Computed values

1. O5 Sr2 Tl2 [Cmc2_1, No. 36]: r2SCAN meta-GGA calculated density 7.80 g/cm³, E_compound − E_competing phases -8 meV/atom, cohesive energy (E_coh) 4.27 eV per atom
2. Cu1 Ge4 La2 Mn3 [P-4m2, No. 115]: r2SCAN meta-GGA calculated density 6.84 g/cm³, E_compound − E_competing phases 15 meV/atom, cohesive energy (E_coh) 4.32 eV per atom, density of states at the Fermi level 0.53 per eV per atom
3. Ba1 Ge3 Pd1 [I4mm, No. 107]: r2SCAN meta-GGA calculated density 7.02 g/cm³, E_compound − E_competing phases -38 meV/atom, cohesive energy (E_coh) 4.14 eV per atom, density of states at the Fermi level 0.35 per eV per atom
4. C1 Re2 [P6_3/mmc, No. 194]: r2SCAN meta-GGA calculated density 18.48 g/cm³, E_compound − E_competing phases -30 meV/atom, cohesive energy (E_coh) 7.65 eV per atom, density of states at the Fermi level 0.24 per eV per atom
5. Sc3MgCo2 [P4/mmm]: r2SCAN meta-GGA calculated density 4.17 g/cm³, E_compound − E_competing phases -5 meV/atom, cohesive energy (E_coh) 4.13 eV per atom, density of states at the Fermi level 0.34 per eV per atom
6. Fe3Al2Ge [P-3m1]: r2SCAN meta-GGA calculated density 6.67 g/cm³, E_compound − E_competing phases 132 meV/atom, cohesive energy (E_coh) 4.24 eV per atom, density of states at the Fermi level 0.67 per eV per atom
7. Ge1 Os1 Ti1 [Ima2, No. 46]: r2SCAN meta-GGA calculated density 11.49 g/cm³, E_compound − E_competing phases -39 meV/atom, cohesive energy (E_coh) 6.14 eV per atom, density of states at the Fermi level 0.27 per eV per atom
8. N-phase NaNbO3: r2SCAN meta-GGA calculated density 4.55 g/cm³, E_compound − E_competing phases -51 meV/atom, cohesive energy (E_coh) 5.95 eV per atom; vs measured: NaNbO3 (lueshite, Pbcm): density = 4.44 g/cm³
9. Ti8N5 [P-4m2]: r2SCAN meta-GGA calculated density 5.02 g/cm³, E_compound − E_competing phases 44 meV/atom, cohesive energy (E_coh) 6.31 eV per atom, density of states at the Fermi level 0.49 per eV per atom
10. CuFeO3 [R-3]: r2SCAN+U+rVV10 calculated density 5.73 g/cm³, E_compound − E_competing phases 75 meV/atom
11. MgSnP2 [I-42d]: r2SCAN meta-GGA calculated density 3.40 g/cm³, E_compound − E_competing phases -10 meV/atom, cohesive energy (E_coh) 3.35 eV per atom
12. Au1 Ni1 Sn1 [P6_3/mmc, No. 194]: r2SCAN meta-GGA calculated density 12.13 g/cm³, E_compound − E_competing phases 343 meV/atom, cohesive energy (E_coh) 3.59 eV per atom, density of states at the Fermi level 0.54 per eV per atom